Compound & Space group & Case & Functional & Remark & Result \\
\hline
NaBe4As3 & R-3m, no. 166 & neutral missing beryllium atom (v_Be) (4-fold site), 32-site supercell & DFT (r2SCAN) & - & mean outward NN displacement Δr around the defect 0.016 Å; displacement d_max of the most displaced host atom 0.205 Å \\
β-cobalt monoaluminide & - & rhodium substitutional on cobalt (Rh_Co), on 1 of 16 sublattice sites & DFT (PBEsol) & - & substitution energy E_sub -0.74 eV \\
BaNi2Sn2O7 & I4/mmm, no. 139 & - & hybrid DFT (HSE06) & not the ground state & near-Fermi-level density of states (DOS, window half-width ≈ 0.4 eV) 0.000 states/eV per atom; maximum local spin moment 1.752 μ_B \\
cubic Laves phase NbCo2 & - & antimony substitutional on cobalt (Sb_Co), Sb doping level: 25% & r²SCAN+rVV10 & - & near-Fermi-level density of states (DOS, window half-width ≈ 0.4 eV) 1.189 states/eV per atom \\
PtAu4Ag(010) surface & Cmc21, no. 36 & 14.8 Å slab & EAM (force field) & - & surface energy 1.07 J/m^2 \\
ZrTi3Ru2 & P4/mmm, no. 123 & tungsten substitutional on titanium (W_Ti) (13-fold site), on 1 of 12 sublattice sites & DFT (PBEsol) & - & substitution energy E_sub 0.94 eV \\
Ba3SeTe2 & P-3m1, no. 164 & - & PET-MAD-S 1.6 (machine-learned potential) & - & volume per atom 41.1 Å^3/atom \\
BaSrZnAs2 & Cmc21 & - & SCAN+rVV10 & - & computed largest energy gap near the Fermi level 0.706 eV; computed occupied-unoccupied gap 0.706 eV \\
NbAu4(100) surface & I4/m, no. 87 & 9.6 Å slab & MS-PBEl & - & work function 4.94 eV \\
TaS2 (tantalum(IV) sulfide) & R-3m, no. 166 & indium substitutional on tantalum (In_Ta), on 1 of 8 sublattice sites & r²SCAN+D3(BJ) & - & substitution energy E_sub 2.50 eV \\
TaRu2RhAl2 & P4mm, no. 99 & neutral missing aluminum atom (v_Al) (next to 5 Al, 4 Rh, 4 Ru and 1 Ta), relative to the pure elements, supercell of 48 atoms & GAM & doubtful: it includes the strain energy of another functional's geometry & E_f 4.28 eV \\
PtAgCu2 & I4/mmm, no. 139 & - & DFT (r2SCAN) & - & unit cell dimension a 4.051 Å; unit cell dimension c 6.739 Å; crystallographic density D_x 12.92 g cm⁻³; average nearest-neighbor distance 2.635 Å; shortest interatomic distance 2.635 Å \\
CaCu2In & Pmma, no. 51 & - & PET-OMat-S (machine-learned potential) & - & bulk modulus 56 GPa \\
Sc4GaC2Bi(11-20) surface & P-6m2, no. 187 & 6.7 Å slab & DFT (LDA) & doubtful: it includes the strain energy of another functional's geometry & surface energy 1.45 J/m^2 \\
RuIr2Co2 & - & thin (0001)-oriented layer, with a thickness of about 10 Å, orientation given in the ordered crystal's own axes & DFT (PBEsol) & doubtful & magnetic moment per atom 0.55 μ_B/atom \\
InGaAlP3(010) surface & Cc, no. 9 & 5.9 Å slab & HISS & doubtful: it includes the strain energy of another functional's geometry & surface energy 1.02 J/m^2 \\
BaYPd2Ga2(11-20) surface & P-3m1, no. 164 & 4.5 Å slab & HISS & doubtful: it includes the strain energy of another functional's geometry & surface energy 0.98 J/m^2 \\
V2CdBr6 & - & sheet & r²SCAN+rVV10 & - & conduction band minimum below the vacuum level 3.18 eV \\
Mg4TeS3 & Amm2 & - & hybrid DFT (HSE06) & - & formation energy per atom -1.36 eV per atom \\
Sc2RuGeSi(010) surface & C2/m, no. 12 & 6.1 Å slab & DFT (PBEsol) & - & near-Fermi-level density of states (DOS, window half-width ≈ 0.2 eV) 0.759 states/eV per atom \\
Ti2TaB6 & P6/mmm & Ga substituting for B, 1 in 18 & DFT (LDA) & doubtful: it includes the strain energy of another functional's geometry & substitution energy E_sub 4.10 eV \\
In3AlSb4(11-20) surface & P3m1, no. 156 & 11.3 Å slab & DFT (r2SCAN) & - & computed band-gap energy 1.18 eV \\
Al7P4As3 & Cm, no. 8 & neutral missing aluminum atom (v_Al) (site 1 of 7), relative to the pure elements, supercell of 42 atoms & r²SCAN+D3(BJ)-ATM & doubtful: it includes the strain energy of another functional's geometry & E_f 5.12 eV \\
Cr3GaC2 & P63/mmc, no. 194 & molybdenum substitutional on chromium (Mo_Cr) (6-fold site), on 1 of 24 sublattice sites & DFT (PBEsol) & - & near-Fermi-level density of states (DOS, window half-width ≈ 0.4 eV) 0.956 states/eV per atom; spin polarisation of the electronic states near the Fermi level 7.04 %; net spin magnetic moment per cell 11.88 μ_B; maximum local spin moment 0.752 μ_B \\